Simulation summary

Q: What does r2SCAN give for L1₁-ordered PtCu?
A: The E_form is -0.18 eV/atom.

Task: estimate the r2SCAN result for K2PbTeO6 [R3, rhombohedral].
Answer: E_form -1.41 eV/atom

Task: estimate the r2SCAN result for Ba3Pb2BiO9 (barium lead bismuth oxide) [P-1, triclinic].
Answer: E_form -1.95 eV/atom

Q: What does r2SCAN give for the Ca-Cu-In compound CaCuIn4 [Cmcm, orthorhombic]?
A: The E_form is -0.32 eV/atom.

Q: What does r2SCAN give for the Sc-Pt-Zn compound ScPt3Zn2 [P-3m1, trigonal]?
A: The E_form is -0.84 eV/atom.

Q: What does r2SCAN give for MnPtAuZn [P4mm]?
A: The E_form is -0.49 eV/atom.

Q: What does r2SCAN give for KVO2(IO3)2 [P21/c]?
A: The E_form is -1.22 eV/atom.

Q: What does r2SCAN give for the Y-Rh-Sn compound YRh4Sn [F-43m, cubic]?
A: The E_form is -0.49 eV/atom.

Task: estimate the r2SCAN result for Ba2(O2)F2 [C2/m].
Answer: E_form -3.09 eV/atom

Q: What does r2SCAN+rVV10 give for RbTl2ScBr6 [R-3]?
A: The E_form is -1.55 eV/atom.

Task: estimate the r2SCAN result for RhBiP [P21/c].
Answer: E_form -0.47 eV/atom

Q: What does r2SCAN+rVV10 give for RbKHg2Cl6 (rubidium potassium mercury chloride) [C2/c, monoclinic]?
A: The E_form is -1.41 eV/atom.

Task: estimate the r2SCAN result for the Ru-Cu-Zn-Ga compound RuCuZnGa [Pmmm, orthorhombic].
Answer: E_form -0.21 eV/atom

Q: What does r2SCAN give for the Mg-Hf-Zn compound Mg3HfZn4 [I4/mmm, tetragonal]?
A: The E_form is -0.12 eV/atom.

Task: estimate the r2SCAN+rVV10 result for the Ca-Ni-Bi compound Ca6NiBi2 [P-62m, hexagonal].
Answer: E_form -0.57 eV/atom

Q: What does r2SCAN+U+rVV10 give for NpTiCl6 (neptunium titanium chloride) [C2/m, monoclinic]?
A: The E_form is -2.08 eV/atom.

Task: estimate the r2SCAN+U result for La3CeO6 (lanthanum cerium oxide) [R-3, rhombohedral].
Answer: E_form -3.76 eV/atom

Task: estimate the r2SCAN result for SrCu(SO4)2 [P-1, triclinic].
Answer: E_form -1.78 eV/atom

Q: What does r2SCAN+U give for K2NaMoO4 (potassium sodium molybdenum oxide) [I-4, tetragonal]?
A: The E_form is -1.97 eV/atom.

Task: estimate the r2SCAN result for Fe2NiGaN [P4/mmm].
Answer: E_form -0.16 eV/atom

Task: estimate the r2SCAN result for K3NbO(AsO4)2 [Pnma, orthorhombic].
Answer: E_form -2.06 eV/atom

Task: estimate the r2SCAN result for the Tm-V-Sn compound TmV6Sn6 [P6/mmm, hexagonal].
Answer: E_form -0.26 eV/atom

Task: estimate the r2SCAN result for RbOH·H2O [P2_1/c, monoclinic].
Answer: E_form -1.29 eV/atom
As measured, RbOH(H2O) (phase not stated) has a formation enthalpy of -178.98 kcal/mol (single crystal, 298 K).

Q: What does r2SCAN+rVV10 give for C6H15BaO13P3 [P-1, triclinic]?
A: The E_form is -1.23 eV/atom.

Q: What does r2SCAN give for EuZn2Si2 [I4/mmm]?
A: The E_form is -0.42 eV/atom.

Q: What does r2SCAN give for the Nb-Sn compound NbSn5 [Pmma, orthorhombic]?
A: The E_form is 0.09 eV/atom.

Task: estimate the r2SCAN+rVV10 result for Ce4UO8S2 [R-3m, rhombohedral].
Answer: E_form -3.40 eV/atom

Task: estimate the r2SCAN+rVV10 result for CsAgBaCl4 (cesium silver barium chloride) [P2_1/m, monoclinic].
Answer: E_form -2.11 eV/atom

Q: What does r2SCAN+rVV10 give for BaAuSb3 [P21/m]?
A: The E_form is -0.55 eV/atom.

Task: estimate the r2SCAN+rVV10 result for C16H12F3NO3 [P-1, triclinic].
Answer: E_form -0.37 eV/atom

Q: What does r2SCAN+U give for BaCoNb2O8 [P-1]?
A: The E_form is -2.52 eV/atom.

Q: What does r2SCAN+rVV10 give for Cs3PmHo2S6 [C2/m]?
A: The E_form is -2.16 eV/atom.